At the HISS level, tetragonal Ag2ZnO4 [I41/a] shows a theoretical energy band gap of 2.70 eV.
At the PBEsol level, rhombohedral CdZrN2 [R-3m] shows a bulk modulus B of 188 GPa.
At the r2SCAN level, KTl2InBr4 [P2/m] (-1.6% biaxial strain in the (100) plane) shows a total energy per atom referenced to zero strain of 0.889 meV/atom and an average in-plane normal stress (+ tensile, − compressive) of -0.244 GPa.
At the PBEsol+D3 level, rhombohedral Sr2AsCl [R-3m] shows a theoretical direct band gap of 1.512 eV.
At the r2SCAN+SOC level, CsKNaAu3Bi2 [R3m] (remark: doubtful: the gap is so narrow that the bands may be inverted) shows an electron band mass of 0.07 m₀.
According to PBEsol, cubic TiAuAl [F-43m] (remark: doubtful: two programs disagree under PBEsol) has a hole conductivity effective mass (directional harmonic mean) of 1.805 m₀.
According to PBEsol, tetragonal AlB4N5 [I-4] (at p = 6 GPa) has a lowest zone-center optical phonon frequency (negative if imaginary) of 454.7 cm⁻¹, a mean κ_lat (T = 300 K) of 208.0 W/(m K), a 300 K lattice thermal conductivity (LTC) transverse to the c axis of 208.4 W/(m K), a lattice thermal conductivity parallel to c (300 K) of 207.3 W/(m K) and a Tr(κL)/3 at 300 K with zero isotopic mass variance of 224.7 W/(m K).
According to PET-OMat-S (machine-learned potential), KNa3Te2 [P-4m2] has an elastic constant C44 of 6.54 GPa, a Poisson's ratio (Hill) of 0.301, an aggregate compressional wave velocity VP of 3.205 km s⁻¹, a S-wave velocity of the polycrystalline material of 1.709 km s⁻¹ and an elastic Debye temperature θD of 171.5 K.
According to PBEsol, Mo2N [P-31m] has a phonon-limited in-plane resistivity ρab at 300 K of 45.82 μΩ cm, a 300 K lattice-scattering resistivity along c of 50.61 μΩ cm, a λ of 0.930 and an electron mean free path λ (300 K) of 2.408 nm.
According to PBEsol, tetragonal MgZrRuAu [P4mm] has a lowest zone-center optical phonon frequency (negative if imaginary) of 94.70 cm⁻¹, a phonon-limited in-plane resistivity ρab at 300 K of 29.09 μΩ cm, a 300 K lattice-scattering resistivity along c of 20.28 μΩ cm, a λ of 0.465 and an electron mean free path λ (300 K) of 5.907 nm.
At the rev-vdW-DF2 level, tetragonal Rb2SrIn [P4/mmm] shows an average volume per atom of 54.2 Å³ per atom.
At the PBEsol level, orthorhombic Ti3Mo2WGe2Si [Amm2] shows an average volume per atom of 15.1 Å³ per atom.